reaction SiH3N(CH3)2* → N(CH3)2* + SiH3* on Co/Si-terminated CoSi(100) precovered with 3.2 Me-amd per nm², 1.56 nm² cell, Me-amd: N,N'-dimethylacetamidinate
functional: harmonic transition-state theory on optB88-vdW//rev-vdW-DF2
remark: the same calculation in rev-vdW-DF2 missed its lab check on clean surfaces' barriers; it may split as it lands; the layer has a lower arrangement that the search missed; only an estimate, as no saddle converged; may be too fast, as any rise to the separated fragments isn't counted
log10 k_fwd (s⁻¹) at 200 °C: -4.8
log10 k_fwd (s⁻¹) at 300 °C: -1.6
log10 k_fwd (s⁻¹) at 400 °C: 0.7

zinc-blende SiGe, P-O pair (P_Ge–Oᵢ), an ordered alloy, charge 0, spin 1/2, about Cs symmetry, nucleus: Si with 4 Ge at 2.40 to 2.41 Å, 5.98 Å from the atom with the most spin, mean of 2 alike
functional: HSE06
remark: this charge is never the stable one; probably depends on the cell's size; sensitive to the k-mesh; the isotropic part lacks core polarization
smallest-magnitude principal value of the ²⁹Si hyperfine tensor: -27.2 MHz
intermediate-magnitude principal value of the ²⁹Si hyperfine tensor: -28.6 MHz
largest-magnitude principal value of the ²⁹Si hyperfine tensor: -31.4 MHz

initially bare Mo(100), after adsorbing 15.2 H per nm², reaction 1/2 H2(g) → H(surface), 0.79 nm² cell
functional: r²SCAN+rVV10
remark: this method missed its lab check; r2SCAN+rVV10's magnetism here may be an artefact
mean reaction energy between zero coverage and this coverage: -0.70 eV
coverage-averaged reaction energy, 10.1 nm⁻² → this coverage: -0.68 eV

adsorbed Al(acac)Cl₂ on the aluminum-terminated (101̄1) face of Ni₂Al₃, acac: acetylacetonate
functional: rev-vdW-DF2
change in zero-point vibrational energy (ZPVE) upon adsorption: -0.04 eV
net charge of the adsorbed species by Bader analysis: -2.32 e
ΔΦ upon adsorption (1 adsorbate per 1.93 nm²): 0.27 eV
largest harmonic frequency of the adsorbed species: 3054 cm⁻¹

reaction NiCp(NO)* → Ni(Cp)* + NO* on Ni-terminated δ-Ni2Si(100) (axes b < a < c) precovered with 3.8 Cl per nm², 1.05 nm² cell
functional: RPBE//rev-vdW-DF2
remark: the layer rearranges into a higher form than its reference, and a lower one may exist; an adsorbate's ring lies on the surface, and has nearly left its metal
reaction barrier measured from the adsorbed reactant: 0.44 eV

COOH adsorbed on Rh(211) precovered with 1.7 (EtCp) per nm², 1.78 nm² cell
functional: r²SCAN+rVV10//rev-vdW-DF2
remark: the same calculation in rev-vdW-DF2 missed its lab check on clean surfaces; the slab's lower magnetic state isn't used; the clean surface's cell may differ in width
adsorption energy penalty vs. the clean surface (positive = weaker binding): -0.14 eV

a-SiOₓ, x = 1.5, with a single Co interstitial, mean over cells' lowest sites
functional: DD-PBE0 on r²SCAN geometries
remark: not checked against measurements; the glass is a bond-switching model; this method may prefer other sites
E(2+/+) - E_VBM: 1.46 eV
E(+/0) - E_VBM: 2.80 eV

amorphous Ga-Zn oxide (Ga:Zn = 1:2), O atom (neighbours Ga at 1.78 Å (which has 3 O), Zn at 1.94 Å (4 O), Zn at 2.05 Å (4 O); 2.56 Å from the defect) at an O vacancy (charge +2; the missing O was bonded to 1 Ga and 2 Zn; nearest metals Zn at 2.1 Å, Zn at 2.1 Å, Ga at 2.5 Å, Zn at 2.9 Å and Zn at 3.3 Å)
functional: HSE06 ΔSCF on r²SCAN geometries
remark: not checked against measurements; a learned potential made the glass; includes a lasting rearrangement of the glass; without the cell's charged background, about 0.2 eV higher per unit of positive charge
core-electron binding energy shift ΔCEBE of O 1s from the O mean in the defect-free film: 0.72 eV

protonolysis reaction TaBr₅ + CH₃CH(CH₃)OH → Ta(CH₃CH(CH₃)O)Br₄ + HBr in the gas phase
functional: PW6B95-D3(BJ)//ωB97X-D3(BJ)
remark: the same calculation in ωB97M-V missed its lab check on activation energies
enthalpy of activation at 298 K (singlet pathway, from separated reactants): -14.5 kJ/mol

ferroelectric LiTaO₃ [R3c], Li-site Ca
functional: HSE06
remark: a lower state may be missing; a further charge may be stable; this method missed its lab check
upper limit of the stable charge-state range: 1 e
minimum stable charge state: 0.00 e

Cl diffusion along the Σ9 (221)[1-10] symmetric tilt grain boundary in fcc Cu
functional: PBEsol
remark: the same calculation in r2SCAN missed its lab check
activation energy Q for diffusion parallel to [11̄0], incl. any defect formation: 0.63 eV
activation energy Q for diffusion parallel to [114̄], incl. any defect formation: 0.85 eV

bare Al(111), ordered monolayer of the phosphonic acid C11H23O3P (R-PO(OH)2 → RPO3H* + ½ H2, R = undec-10-enyl), 4.15 molecules per nm², 2 per cell
functional: BEEF-vdW on rev-vdW-DF2 geometries
remark: this kind of calculation missed its lab check; such changes were mostly too negative; a thicker slab binds a little more weakly
work function shift ΔΦ on coating: -1.38 eV

elementary step CH₃CHCH* + * → CH₂CHCH* + H* on Mo₅Si₃(110) with Si termination
functional: harmonic transition-state theory on rev-vdW-DF2
remark: this method missed its lab check on barriers; a much lower path may exist
log10 k_fwd (s⁻¹) at 200 °C: 1.1
log10 k_fwd (s⁻¹) at 300 °C: 3.0
log10 k_fwd (s⁻¹) at 400 °C: 4.4
log10 of the reverse rate constant in s⁻¹ at 300 °C, per site at unit coverages: 2.6

TaP [I4₁md], (001) cleavage, NbAs-type structure
functional: r2SCAN
remark: this method missed its lab check; r2SCAN probably overstates the clean faces' magnetism; the clean faces are a reconstruction, which may need heat to form; leaves out plastic flow and lattice trapping
minimum Griffith mode-I fracture toughness over crack-front directions: 1.02 MPa m^0.5
maximum Griffith mode-I fracture toughness over crack-front directions: 1.03 MPa m^0.5

NH₂/NH-terminated β-Si₃N₄(0001) with 6.0 NH₂ nm⁻² and 6.0 NH nm⁻², Si atom (in C2H10N3Si; bonded to H and 2 N, and to N of the surface) of the adsorbed product of the step N-SiH(NMe2)2* + N2H4 → N-SiH(NMe2)(NHNH2)* + HNMe2 (earlier: SiH(NMe2)3 binds at N-H and loses NMe2 as HNMe2), coverage 0.67 per nm²
functional: HSE06 ΔSCF on r²SCAN+rVV10 geometries
remark: not checked against measurements; the product may have lower forms
core-level Si 2p3/2 binding-energy shift relative to Si bonded to H and 3 N in gaseous SiH(NMe2)3: -1.03 eV

Co [Fm3̄m], free-standing (111) nanofilm (thickness 3 nm), 15 atomic layers
functional: PBEsol
g(E_F), electronic density of states per atom at the Fermi level: 1.13 states/(eV atom)